At the r2SCAN+U level, monoclinic Hg2Mn3O8 (C2/m, monoclinic) shows an atomic volume of 11.7 Å³ per atom.
According to r2SCAN, at 300 K with vibrations, rhombohedral Fe5Co2 (R-3m, rhombohedral) has a mean atomic volume at T = 300 K (r²SCAN, lattice vibrations included) of 11.62 Å³ per atom.
According to PBEsol, CaRhBi2 (P4/nmm) (wavelength: 633, thickness: 10) has a smallest eigenvalue of the plasma frequency tensor of 1.98 eV, a ratio of the second-largest to the largest principal plasma energy of 1, a R(633 nm) of 69 %, a plasmonic figure of merit −ε′/ε″ at 633 nm of 0.89, a lightness in CIE L*a*b* colour space of 83 and a red–green coordinate a* of 2.
According to HSE06, rhombohedral Ra3Ir2O9 (R-3c, rhombohedral) has a calculated min. direct gap of 2.37 eV and a calculated energy gap including spin-orbit interaction of 2.16 eV.
At the PBEsol, Reuss's bound at 300 K level, orthorhombic Sc5Si2Te2 (Cmce, orthorhombic) shows a PBEsol Reuss bulk modulus KR at 300 K of 78.0 GPa.
At the r2SCAN level, tetragonal Ba2LuCuO4 (P4/mmm, tetragonal) shows an atomic volume of 18.6 Å³ per atom.
At the r2SCAN level, orthorhombic CaCu2Si (Pnma, orthorhombic) shows a heat of formation of -0.31 eV per atom.
At the Boltzmann equation in r2SCAN level, monoclinic Cu2Ga2Te3Se (C2, monoclinic) shows a wave-like tunneling fraction of the lattice thermal conductivity at 300 K from the Boltzmann transport equation with r2SCAN of 0.93 %, a lattice thermal conductivity anisotropy ratio κ_max/κ_min at 300 K (BTE, r2SCAN) of 1.07, a minimum over directions of the lattice thermal conductivity κl at 300 K from r2SCAN Boltzmann transport of 8.70 W m-1 K-1, a mean ratio of phonon line width to phonon frequency at 300 K (DFT-BTE, r2SCAN) of 1.30 % and a directionally averaged lattice thermal conductivity κL at 300 K from the r2SCAN phonon BTE of 8.94 W m-1 K-1.